According to PBEsol (partly with r2SCAN force constants) + T-matrix and Boltzmann transport, a hafnium dopant on an indium site (HfIn) in bixbyite indium(III) oxide (In site with C2 symmetry, charge state +1, free-carrier scattering neglected, defect concentration 1 × 10²⁰ cm⁻³) (remark: the same calculation in r2SCAN missed its lab check on dopants that give free carriers; the defect's scattering is probably a little low) has an average phonon-defect scattering rate at 0.5 THz due to force-constant changes only of 0.0025 ns⁻¹, an average phonon-defect scattering rate at 1 THz due to force-constant changes only of 0.050 ns⁻¹, an average phonon-defect scattering rate at 1.5 THz due to force-constant changes only of 0.32 ns⁻¹, an average phonon-defect scattering rate at 2 THz due to force-constant changes only of 1.4 ns⁻¹, an average phonon-defect scattering rate at 3 THz due to force-constant changes only of 10 ns⁻¹ and an average phonon-defect scattering rate at 4 THz due to force-constant changes only of 14 ns⁻¹.
According to r2SCAN+rVV10, the reaction Zn (adatom) + Ga (top layer) → Zn (top layer) + Ga (adatom) (an adatom's exchange into the top layer) on clean GaAs(110) surface (1.35 nm² surface cell) (remark: not checked against measurements) has a ΔE$_{rxn}$ of 0.15 eV.
At the RPBE//r2SCAN+rVV10 level, the removal of one surface atom as AlF3(g) on initially bare AlN(10-10), after adsorbing 4.3 F per nm² (0.93 nm² cell) (remark: not checked against measurements; a rebuilt layer, which a real surface needn't reach; an upper bound) shows a minimum removal energy over the sites sampled, any ligands coming from the surface of 5.78 eV.
According to r2SCAN+rVV10, the reaction Hf(NMe2)4 → HfC8H24N4* (in which the surface's N-Si bond parts; Hf(NMe2)4 = tetrakis(dimethylamido)hafnium) on non-crystalline Si$_{3}$N$_{4}$ with 4.3 surface NH$_{2}$ and 4.3 surface NH per square nanometer (1.16 nm² supercell) (remark: this method missed its lab check on barriers; its edge-sharing tetrahedra may be unusually reactive; one patch of a glass that a learned potential made; the slab has a lower form) has a transition-state level, with the zero of energy at the separated reactants of 0.07 eV.
According to r2SCAN+rVV10, W(NtBu)2(NMe2)2 adsorbed on amorphous SiO2 with 4.1 Si-CH3 per nm² (undissociated, 0.34 molecules/nm²) (remark: one small patch, and a learned potential made the glass) has a shortest nonbonded W···H distance between adsorbate W and surface H of 3.27 Å.
According to rev-vdW-DF2, a single Pt-for-Mo substitution 2.3 Å deep in the Mo/Si-terminated (110) slab of tetragonal MoSi$_{2}$ (remark: this method missed its lab check on pure metals) has an E$_{sub}$ (Pt replacing Mo, solid Pt and Mo as references) of 1.33 eV and an impurity segregation energy, E(this site) − E(same site type 4.6 Å deep) of -0.48 eV.
According to DFT-HSE06, a fluorine dopant on an oxygen site (FO) in hexagonal germania (charge 0, spin 1/2, about C1 symmetry, nucleus: Ge with 3 O at 1.77 to 1.78 Å, with the most spin) (remark: this charge is never the stable one) has a germanium-73 quadrupole coupling constant (QCC) of -10.6 MHz, an EFG asymmetry parameter η of 0.41, a local spin population from Voronoi analysis of 0.491 electrons, a PAW-sphere s spin population of the atom of 0.210 electrons, a site-projected net spin of p character (PAW sphere) of 0.158 electrons and an integrated d spin density inside the atomic PAW sphere of 0.007 electrons.
According to PBE0-D3(BJ), the gas-phase reaction SbH2(NCO) → SbH + HNCO (remark: not checked against measurements; the products need a change of spin) has a single-step enthalpy barrier at 298 K of 191.1 kJ mol⁻¹ and a single-step entropy of activation, ΔS‡, at 298 K and 1 bar of 1 J/(mol K).
According to DFT-r2SCAN, ZrO$_{2}$:Sr (Pca2₁, 6.25% cation-site substitution, 3.12% of O sites vacant for charge balance) (mechanically free, single Zr$_{30}$Sr$_{2}$O$_{62}$ SQS, monodomain, long axis as 1, polarization as 3, sign of P taken from the fluorite reference) (remark: not checked against measurements) has a stiffness coefficient C44 of 80 GPa, a stiffness coefficient C55 of 66 GPa and a stiffness coefficient C66 of 93 GPa.
At the r2SCAN+rVV10 level, a surface O atom (bonded to 2 Hf, and to Mo of the adsorbate; 1.7 Å below the adsorbate-free surface's top heavy atom) beside intact adsorbed MoOCl4 on amorphous HfO$_{2}$ with 6.7 OH groups/nm² (adsorption density 0.84 nm⁻²) (remark: one small patch, and a learned potential made the glass; at best metastable, as a reacted form is lower; a bond of the surface opens) shows a smallest bonded O–Hf distance of 2.20 Å, a maximum O–Hf bond length of 2.39 Å and a surface–adsorbate O–Mo bond length of 1.84 Å.
According to rev-vdW-DF2, a substitutional Mo atom in the top layer of Ta(110) has a Mo height above the topmost atoms of the clean surface of -0.09 Å, a displacement Δr of Mo from its nominal lattice site of 0.09 Å, a shortest Mo–Ta distance of 2.69 Å, a partial charge on Mo from Bader analysis of -0.54 e and a max. host atom displacement of 0.07 Å.
According to DFT-PBEsol, the solute In on the (0001) surface of ruthenium metal in P6$_{3}$/mmc (unreconstructed vicinal (01$\bar{1}$9), alternating A/B steps, avg. terrace width 10.5 Å, In site: step-attached adatom at close-packed A step (square microfacet), step coverage: 1 In/8.1 Å) (remark: converged only to about 0.04 eV) has a work function change relative to the clean surface of -0.05 eV.
At the PBE0-D3(BJ)//ωB97X-D3(BJ) level, the gas-phase DEA channel Au(C$_{2}$H$_{4}$) + e⁻ → Au⁻ + C$_{2}$H$_{4}$ (remark: not checked against measurements) shows an E$_{th}$ (thermochemical, 0 K) of -1.49 eV.
At the RPBE level, the Σ17 [1$\bar{1}$0](334) symmetric tilt grain boundary in CsCl-type NiAl (remark: not checked against measurements; the cut leaves faces that lie above the crystal's plain ones) shows a work of separation of 2.91 J/m².
At the optB88-vdW//rev-vdW-DF2 level, the reaction RhCp(CO)2* → Rh(CO)2* + (Cp)* on Rh(111) precovered with 12.7 H per nm² (1.57 nm² cell) (remark: the same calculation in rev-vdW-DF2 missed its lab check on clean surfaces' barriers; DFT didn't follow the whole path) shows a forward barrier E$_{a}$,fwd, referenced to the adsorbed reactant of 0.62 eV and a transition-state energy relative to the gas-phase reactant of -1.96 eV.
According to LAK + Boltzmann transport, F/bcc-W(100) (8.1 atoms nm⁻², randomly deposited, then annealed) (2 structures sampled and averaged, surface repeat unit of 161 Å²) (remark: the same calculation in r2SCAN missed its lab check; the bare face reconstructs in this cell) has a degree of diffuse electron scattering, 1 - p (0 when purely specular) of 0.706 and a Δρ·d per surface, thick-film limit of 16.18 μΩ cm nm.
At the DFT-r2SCAN level, polar orthorhombic (Pca21) Hf0.5Zr0.5O2 with Sc on 6.25% of the cation sites and compensating vacancies on 1.56% of the O sites ((111) film at -2% biaxial strain, one quasi-random Hf15Zr15Sc2O63 cell, uniform polarization reversal with oxygen crossing the cation planes, through Pbcm) (remark: not checked against measurements) shows a ferroelectric switching barrier of 148.8 meV per formula unit, a ΔE(reversed − initial), same dopant site occupancy of 8.8 meV per formula unit and a P$_{s}$ along c (ΔP/2) of 66.8 μC cm⁻².
At the PBE0-D3(BJ)/SMD//B3LYP-D4 level, the aqueous cleavage of the Si-Si bond of SiH2(OH)-SiH2CH3 (a cluster model of carbon-doped silicon) by HF2⁻ (extra explicit waters: 3, etchant: 1 M, mechanism: associative) (remark: this method missed its lab check; the change with temperature is unreliable) shows a lg(k/s⁻¹) per bond from Eyring theory at 80 °C and c(etchant) = 1 mol/L of -2.4.
According to r2SCAN + Boltzmann transport, C40 tantalum disilicide (remark: this method missed its lab check) has a ρ$_{ph}$ along the a axis at 673 K of 96.3 micro-ohm cm, a c-axis phonon-limited resistivity at 673 K of 53.4 micro-ohm cm and a phonon-limited electrical resistivity at 673 K, averaged over directions of 76.0 micro-ohm cm.
At the ωB97M-V//ωB97X-D3(BJ) level, gaseous CF2ClCF2Cl (name: 1,2-dichlorotetrafluoroethane) (remark: not checked against measurements) shows an adiabatic electron affinity (AEA) with a strongly stretched anion geometry of 0.72 eV and a vertical electron detachment energy of the strongly stretched anion of 3.10 eV.
At the r2SCAN-D4/SMD//B3LYP-D4 with no outer waters level, the aqueous conversion of [Zn(C2H3O2)(OH)(H2O)3] (trigonal bipyramidal, singlet, ligand bound by 1 carboxyl O) to [Zn(C2H3O2)(OH)(H2O)] (tetrahedral, singlet, ligand bound by 2 carboxyl O) (balanced by liquid water; ligand, in any protonation state: acetate) (remark: not checked against measurements) shows a Gibbs energy change under standard-state conditions at 25 °C of 12.7 kJ mol⁻¹.
At the binary-encounter-Bethe (BEB) theory on Hartree-Fock orbitals with an ωB97M-V threshold level, gaseous COS (name: carbonyl sulfide) (remark: not checked against measurements) shows a total electron-impact ionization cross section at 12 eV of 0.173 Å², a total electron-impact ionization cross section at 15 eV of 0.842 Å², a total electron-impact ionization cross section at 20 eV of 1.91 Å², a total electron-impact ionization cross section at 30 eV of 3.74 Å², a total electron-impact ionization cross section at 50 eV of 5.33 Å² and a total electron-impact ionization cross section at 70 eV of 5.73 Å².
According to DFT-r2SCAN, W-doped Cu(111)/bcc Ta(110) coincidence interface (areal solute density 1/0.78 nm⁻², commensurate 14:10 surface cells, θ = 10.2°, ε(Ta) = 3.1%, -2.7%) (remark: not checked against measurements; an idealized interface, with no sites tried inside the Ta) has an E$_{seg}$,min (from a bulk Cu substitutional site, negative if bound) of -1.20 eV.
According to scalar-relativistic LDA, the rhodium–rhenium neutral-atom pair in isolation (lowest potential curve found, separated-atom asymptote set to zero) (remark: not checked against measurements) has an interatomic potential energy U(r) at r = 0.4 Å of 7604.1 eV, an interatomic potential energy U(r) at r = 0.45 Å of 5265.6 eV, an interatomic potential energy U(r) at r = 0.5 Å of 3715.2 eV, an interatomic potential energy U(r) at r = 0.6 Å of 1994.6 eV, an interatomic potential energy U(r) at r = 0.7 Å of 1137.4 eV and an interatomic potential energy U(r) at r = 0.8 Å of 659.1 eV.
At the PBE0-D3(BJ)//ωB97X-D3(BJ) level, gaseous TiCp(NH2)2⁻ (triplet, anion of: diamido(cyclopentadienyl)titanium) (remark: the singlet is spin-contaminated, so the true gap may differ much) shows a singlet energy relative to the triplet (without ZPE) of 0.22 eV.
At the rev-vdW-DF2//r2SCAN+rVV10 level, the reaction O-H* + O-Hf(OH)3* → (O)2Hf(OH)2* + H2O (condensation; following O-H* + HfCl4 → O-HfCl3* + HCl and then O-HfCl3* + H2O → O-HfCl2(OH)* + HCl and then O-HfCl2(OH)* + H2O → O-HfCl(OH)2* + HCl and then O-HfCl(OH)2* + H2O → O-Hf(OH)3* + HCl; the grafted Hf is bonded to one O and two OH of the surface) on hydroxylated (0001) surface of α-Al$_{2}$O$_{3}$ with a bridging OH density of 15.3 nm⁻² (1.37 nm² surface cell) (remark: not checked against measurements) shows a reaction energy with products at infinite separation of 1.56 eV, a reaction energy to separated products at the most favorable site found of 1.38 eV, a surface reaction energy excluding product desorption of 0.26 eV and a desorption energy of the gas-phase product of 1.30 eV.
According to DFT-r2SCAN, a Zn atom (bonded to 4 O; 3.93 Å from the defect) at an O vacancy holding two H (charge 0; as two H on metals; the missing O was bonded to 1 In and 3 Zn; nearest metals Zn at 2.0 Å, Zn at 2.1 Å, In at 2.4 Å, Zn at 2.6 Å and Zn at 2.6 Å) in amorphous In-Zn oxide (In:Zn = 1:5) (remark: not checked against measurements; a learned potential made the glass; with the core hole its sign may differ) has an initial-state contribution to the Zn 1s binding energy shift from the average over Zn atoms in the defect-free film of -0.09 eV and an initial-state zinc 1s core-electron binding energy minus that of the same atom without the defect of -0.19 eV.
According to r2SCAN+rVV10, a shorted capacitor of wurtzite Ga0.67Sc0.33N (0001) between Mo-ended MoN(0001) electrodes (8 cation planes thick, ordered alloy with zigzag chains of the rarer cation, NiAs-type MoN strained to fit the film, single domain, planes counted from the interface that the polarization points away from) (remark: not checked against measurements; an interface reacted) has a mean cation Bader charge q$_{Bader}$ in cation plane 7 of 1.30 e and a mean cation Bader charge q$_{Bader}$ in cation plane 8 of 0.48 e.
At the LAK on r2SCAN geometries level, an H atom (neighbours Ga at 1.71 Å (which has 3 O), Ga at 1.75 Å (3 O); nearest O at 2.78 and 2.83 Å) at an O vacancy holding two H (charge +2; as one H on metal and a hydroxyl; the missing O was bonded to 2 Ga and 1 Zn; nearest metals Ga at 1.8 Å, Ga at 1.9 Å, Zn at 2.5 Å, Zn at 3.9 Å and Ga at 3.9 Å) in amorphous InGaZnO4 (remark: such values missed their lab check, which had only other elements; a learned potential made the glass) shows a ²H quadrupole coupling C_Q (eQV_zz/h) of 0.071 MHz and an EFG asymmetry parameter η of 0.24.
According to a collision-limit estimate on ωB97M(2)//PBE0-D3(BJ), the gas-phase reaction GeCl3(NEtMe) → GeCl2(NEtMe) + Cl (remark: not checked against measurements) has a maximum possible log10 k∞ at 200 °C, k∞ in s⁻¹ of -23.9, a maximum possible log10 k∞ at 300 °C, k∞ in s⁻¹ of -16.7 and a maximum possible log10 k∞ at 400 °C, k∞ in s⁻¹ of -11.7.
At the DD-PBE0 level, one N atom replacing one O atom in amorphous In-Ga-Zn oxide (In:Ga:Zn atomic ratio 3:1:1) (nearest neighbors of the original O atom: Ga (1.86 Å), Zn (2.06 Å), In (2.34 Å), In (2.48 Å)) (remark: a learned potential made the glass; not checked against measurements, and a related check on crystals missed; one site in one model) shows an energy change on filling the oxygen vacancy from ½N$_{2}$ (charge 0 before and -1 after, Fermi level at the conduction band edge, negative if favourable) of 0.25 eV and an energy change on filling the oxygen vacancy from ½N$_{2}$ (charge +2 before and -1 after, Fermi level at the conduction band edge, negative if favourable) of 1.45 eV.
According to B2GP-PLYP-D3(BJ)//ωB97X-D3(BJ), the gas-phase diatomic PbBr dissociating to Pb + Br (remark: not checked against measurements; an atom's spin-orbit lowering may be too small) has a bond strength (BDE, 0 K) of 2.88 eV.